Calculations on Ba₄Cd₄SiGe₃ (I4mm, No. 107) with DFT (PBEsol) yield an elastic tensor component C44 of 18.77 GPa, a Poisson's ratio (Voigt–Reuss–Hill average) of 0.241, a polycrystalline longitudinal sound velocity of 3.320 km s⁻¹, a S-wave velocity of the polycrystalline material of 1.939 km s⁻¹ and a Θ_D (elastic) of 211.7 K. Calculations on CuMgAs (P6₃mc, No. 186) with HSE06 hybrid DFT yield an elastic tensor component C44 of 12.55 GPa and a Poisson's ratio (Voigt–Reuss–Hill average) of 0.292. Calculations on LaPdP (I4₁md, No. 109) with PET-OMat-S (machine-learned potential) yield an elastic tensor component C44 of 33.15 GPa, a Poisson's ratio (Voigt–Reuss–Hill average) of 0.342, a polycrystalline longitudinal sound velocity of 4.526 km s⁻¹, a S-wave velocity of the polycrystalline material of 2.221 km s⁻¹ and a Θ_D (elastic) of 267.6 K. Calculations on ScGaAlN₃ (I4mm, No. 107) with PET-OMat-S (machine-learned potential) yield an elastic tensor component C44 of 179.7 GPa, a Poisson's ratio (Voigt–Reuss–Hill average) of 0.224, a polycrystalline longitudinal sound velocity of 8.882 km s⁻¹, a S-wave velocity of the polycrystalline material of 5.295 km s⁻¹ and a Θ_D (elastic) of 808.7 K. Calculations on Pd₃Si (Pm3̄m, No. 221) with HISS yield an elastic tensor component C44 of 85.94 GPa, a Poisson's ratio (Voigt–Reuss–Hill average) of 0.339, a polycrystalline longitudinal sound velocity of 5.340 km s⁻¹, a S-wave velocity of the polycrystalline material of 2.636 km s⁻¹ and a Θ_D (elastic) of 365.4 K. Calculations on TaTi₃CN₃ (P4mm, No. 99) with PET-OMat-S (machine-learned potential) yield an elastic tensor component C44 of 137.2 GPa, a Poisson's ratio (Voigt–Reuss–Hill average) of 0.251, a polycrystalline longitudinal sound velocity of 7.950 km s⁻¹, a S-wave velocity of the polycrystalline material of 4.582 km s⁻¹ and a Θ_D (elastic) of 700.6 K. With SevenNet-0 (machine-learned potential), we obtain for ZrRu₂Zn (P4/mmm, No. 123) an elastic tensor component C44 of 23.33 GPa, a Poisson's ratio (Voigt–Reuss–Hill average) of 0.404, a polycrystalline longitudinal sound velocity of 4.604 km s⁻¹, a S-wave velocity of the polycrystalline material of 1.851 km s⁻¹ and a Θ_D (elastic) of 248.2 K. Calculations on BaCo2Sb2 (I4/mmm) with PET-OMat-S (machine-learned potential) yield an elastic tensor component C44 of 30.67 GPa, a Poisson's ratio (Voigt–Reuss–Hill average) of 0.291, a polycrystalline longitudinal sound velocity of 3.333 km s⁻¹, a S-wave velocity of the polycrystalline material of 1.809 km s⁻¹ and a Θ_D (elastic) of 209.8 K.